DFT results

a-InGaZnO<sub>4</sub> (cooling rate 270 K/ps), Zn atom (neighbours O at 1.92, 2.02, 2.02 and 2.10 Å; nearest metal Zn at 2.79 Å; 4.15 Å from the defect) at interstitial H (charge 0; as H on metal; nearest metals Zn at 1.7 Å, Ga at 2.4 Å, Zn at 2.5 Å, Ga at 2.8 Å and In at 3.0 Å); HSE06 on r2SCAN geometries (remark: a learned potential made the glass; the structure isn't a minimum in HSE06; the isotropic part lacks core polarization; this form is never the stable one in HSE06); isotropic HFCC of ⁶⁷Zn: -3.8 MHz; smallest-magnitude principal component of the zinc-67 hyperfine interaction: -2.0 MHz; ⁶⁷Zn hyperfine coupling A<sub>yy</sub> (intermediate-magnitude principal value): -4.4 MHz; largest-magnitude principal value of the ⁶⁷Zn hyperfine tensor: -4.9 MHz
amorphous 2:1:1 indium-gallium-zinc oxide, Zn atom (neighbours O at 1.93, 1.93, 1.94 and 2.05 Å; H at 1.69 Å; nearest metal Zn at 2.74 Å; 1.69 Å from the defect) at interstitial H (charge 0; as H on metal; nearest metals Zn at 1.7 Å, In at 2.1 Å, Zn at 2.6 Å, In at 2.8 Å and In at 3.0 Å); LAK on r2SCAN geometries (remark: a learned potential made the glass; the structure isn't a minimum in HSE06; the isotropic part lacks core polarization; this form is never the stable one in HSE06); isotropic HFCC of ⁶⁷Zn: -42.5 MHz; smallest-magnitude principal component of the zinc-67 hyperfine interaction: -23.8 MHz; ⁶⁷Zn hyperfine coupling A<sub>yy</sub> (intermediate-magnitude principal value): -37.7 MHz; largest-magnitude principal value of the ⁶⁷Zn hyperfine tensor: -66.2 MHz
amorphous In-Zn-O with In:Zn = 1:1, metal with the most spin at interstitial H (charge 0; with a neutral H atom or a hole on O); LAK on r2SCAN geometries (remark: a learned potential made the glass; the isotropic part lacks core polarization; such forms are almost never the stable ones; most sites ionize in HSE06); isotropic ⁶⁷Zn hyperfine coupling (mean over 10 sites where that is Zn): -42.0 MHz; isotropic ⁶⁷Zn hyperfine coupling (lowest of 10 sites where that is Zn): -63.0 MHz; isotropic ⁶⁷Zn hyperfine coupling (highest of 10 sites where that is Zn): -26.0 MHz; scatter (1σ) of the isotropic ⁶⁷Zn hyperfine coupling (over 10 sites where that is Zn): 14 MHz
amorphous Ga-Zn oxide (Ga:Zn = 1:2), Zn atom (neighbours O at 1.96, 1.96, 2.02 and 2.06 Å; nearest metal Zn at 2.79 Å; 4.03 Å from the defect) at an O vacancy (charge +1; the missing O was bonded to 2 Ga and 1 Zn; nearest metals Zn at 1.8 Å, Ga at 1.9 Å, Ga at 2.3 Å, Zn at 2.8 Å and Ga at 3.4 Å); LAK on r2SCAN geometries (remark: not checked against measurements; a learned potential made the glass; it may ionize in a larger cell; the isotropic part lacks core polarization; this form is never the stable one in HSE06); isotropic HFCC of ⁶⁷Zn: 19.2 MHz; smallest-magnitude principal component of the zinc-67 hyperfine interaction: 17.9 MHz; ⁶⁷Zn hyperfine coupling A<sub>yy</sub> (intermediate-magnitude principal value): 18.9 MHz; largest-magnitude principal value of the ⁶⁷Zn hyperfine tensor: 20.7 MHz
amorphous Ga-Zn oxide (Ga:Zn = 1:1), Zn atom (neighbours O at 1.93, 2.00 and 2.02 Å; H at 1.96 Å; nearest metal Ga at 2.92 Å; 1.96 Å from the defect) at an O vacancy holding one H (charge 0; as H on metal; the missing O was bonded to 2 Ga and 1 Zn; nearest metals Ga at 1.8 Å, Zn at 2.0 Å, Ga at 2.9 Å, Zn at 3.0 Å and Zn at 3.1 Å); HSE06 on r2SCAN geometries (remark: not checked against measurements; a learned potential made the glass; the isotropic part lacks core polarization; this form is never the stable one in HSE06); isotropic HFCC of ⁶⁷Zn: 85.7 MHz; smallest-magnitude principal component of the zinc-67 hyperfine interaction: 77.9 MHz; ⁶⁷Zn hyperfine coupling A<sub>yy</sub> (intermediate-magnitude principal value): 83.6 MHz; largest-magnitude principal value of the ⁶⁷Zn hyperfine tensor: 95.6 MHz
amorphous Ga-Zn oxide (Ga:Zn = 1:5), Zn atom (neighbours O at 1.92, 2.04, 2.05 and 2.07 Å; nearest metal Zn at 2.84 Å; 3.98 Å from the defect) at an O vacancy (charge +1; the missing O was bonded to 1 Ga and 2 Zn; nearest metals Zn at 1.7 Å, Zn at 1.8 Å, Ga at 2.5 Å, Zn at 2.7 Å and Zn at 2.8 Å); LAK on r2SCAN geometries (remark: not checked against measurements; a learned potential made the glass; the isotropic part lacks core polarization; this form is never the stable one in HSE06); isotropic HFCC of ⁶⁷Zn: 8.1 MHz; smallest-magnitude principal component of the zinc-67 hyperfine interaction: 7.7 MHz; ⁶⁷Zn hyperfine coupling A<sub>yy</sub> (intermediate-magnitude principal value): 8.1 MHz; largest-magnitude principal value of the ⁶⁷Zn hyperfine tensor: 8.5 MHz
amorphous 2:1:3 indium-gallium-zinc oxide, Zn atom (neighbours O at 1.89, 1.92, 2.02 and 2.16 Å; nearest metal Zn at 2.66 Å; 2.46 Å from the defect) at an O vacancy (charge +1; the missing O was bonded to 1 In and 2 Zn; nearest metals In at 1.4 Å, Zn at 2.5 Å, Zn at 2.8 Å, In at 3.0 Å and Zn at 3.2 Å); LAK on r2SCAN geometries (remark: not checked against measurements; a learned potential made the glass; the isotropic part lacks core polarization; this form is never the stable one in HSE06); isotropic HFCC of ⁶⁷Zn: -10.2 MHz; smallest-magnitude principal component of the zinc-67 hyperfine interaction: -8.6 MHz; ⁶⁷Zn hyperfine coupling A<sub>yy</sub> (intermediate-magnitude principal value): -10.1 MHz; largest-magnitude principal value of the ⁶⁷Zn hyperfine tensor: -12.0 MHz
amorphous 4:2:3 indium-gallium-zinc oxide, Zn atom (neighbours O at 1.88, 1.90 and 1.98 Å; H at 1.75 Å; nearest metal Ga at 2.98 Å; 1.75 Å from the defect) at an O vacancy holding one H (charge 0; as H on metal; the missing O was bonded to 2 In and 1 Zn; nearest metals In at 1.8 Å, Zn at 2.0 Å, In at 2.2 Å, In at 3.5 Å and Ga at 3.5 Å); r2SCAN (remark: not checked against measurements; a learned potential made the glass; it may ionize in a larger cell; the isotropic part lacks core polarization; this form is never the stable one in HSE06); isotropic HFCC of ⁶⁷Zn: 20.1 MHz; smallest-magnitude principal component of the zinc-67 hyperfine interaction: 12.2 MHz; ⁶⁷Zn hyperfine coupling A<sub>yy</sub> (intermediate-magnitude principal value): 14.5 MHz; largest-magnitude principal value of the ⁶⁷Zn hyperfine tensor: 33.6 MHz
amorphous 2:1:2 indium-gallium-zinc oxide, Zn atom (neighbours O at 1.90 and 1.98 Å; H at 1.61 Å; nearest metal In at 2.82 Å; 1.61 Å from the defect) at an O vacancy holding one H (charge 0; as H on metal; the missing O was bonded to 2 In and 1 Zn; nearest metals Zn at 1.8 Å, In at 2.1 Å, In at 2.4 Å, Zn at 2.9 Å and Ga at 3.6 Å); LAK on r2SCAN geometries (remark: not checked against measurements; a learned potential made the glass; the isotropic part lacks core polarization; this form is never the stable one in HSE06); isotropic HFCC of ⁶⁷Zn: 128 MHz; smallest-magnitude principal component of the zinc-67 hyperfine interaction: 115 MHz; ⁶⁷Zn hyperfine coupling A<sub>yy</sub> (intermediate-magnitude principal value): 117 MHz; largest-magnitude principal value of the ⁶⁷Zn hyperfine tensor: 152 MHz
amorphous In-Zn-O with In:Zn = 1:3, Zn atom (neighbours O at 1.94, 1.95, 1.97 and 2.03 Å; H at 1.85 Å; nearest metal Zn at 2.70 Å; 1.85 Å from the defect) at interstitial H (charge 0; as H on metal; nearest metals Zn at 1.7 Å, Zn at 1.9 Å, In at 2.1 Å, In at 2.7 Å and Zn at 3.1 Å); HSE06 on r2SCAN geometries (remark: a learned potential made the glass; the structure isn't a minimum in HSE06; the isotropic part lacks core polarization; this form is never the stable one in HSE06); isotropic HFCC of ⁶⁷Zn: -40.0 MHz; smallest-magnitude principal component of the zinc-67 hyperfine interaction: -30.8 MHz; ⁶⁷Zn hyperfine coupling A<sub>yy</sub> (intermediate-magnitude principal value): -42.1 MHz; largest-magnitude principal value of the ⁶⁷Zn hyperfine tensor: -47.1 MHz
amorphous In-Ga-Zn oxide (In:Ga:Zn = 1:3:6), Zn atom (neighbours O at 1.88, 1.91, 2.04 and 2.12 Å; nearest metal Zn at 2.80 Å; 2.62 Å from the defect) at an O vacancy (charge +1; the missing O was bonded to 1 Ga and 2 Zn; nearest metals Ga at 1.6 Å, Zn at 1.7 Å, Zn at 2.6 Å, Ga at 3.0 Å and Zn at 3.7 Å); HSE06 on r2SCAN geometries (remark: not checked against measurements; a learned potential made the glass; the isotropic part lacks core polarization; this form is never the stable one in HSE06); isotropic HFCC of ⁶⁷Zn: -5.8 MHz; smallest-magnitude principal component of the zinc-67 hyperfine interaction: -5.7 MHz; ⁶⁷Zn hyperfine coupling A<sub>yy</sub> (intermediate-magnitude principal value): -5.8 MHz; largest-magnitude principal value of the ⁶⁷Zn hyperfine tensor: -6.0 MHz
amorphous In-Ga-Zn oxide (In:Ga:Zn = 1:1:4), Zn atom (neighbours O at 1.90, 1.96 and 1.96 Å; H at 1.71 Å; nearest metal Zn at 2.69 Å; 1.71 Å from the defect) at interstitial H (charge 0; as H on metal; nearest metals Zn at 1.7 Å, In at 2.0 Å, Zn at 2.7 Å, In at 2.8 Å and Zn at 3.2 Å); HSE06 on r2SCAN geometries (remark: a learned potential made the glass; the structure isn't a minimum in HSE06; the isotropic part lacks core polarization; this form is never the stable one in HSE06); isotropic HFCC of ⁶⁷Zn: -70.0 MHz; smallest-magnitude principal component of the zinc-67 hyperfine interaction: -60.3 MHz; ⁶⁷Zn hyperfine coupling A<sub>yy</sub> (intermediate-magnitude principal value): -64.4 MHz; largest-magnitude principal value of the ⁶⁷Zn hyperfine tensor: -85.3 MHz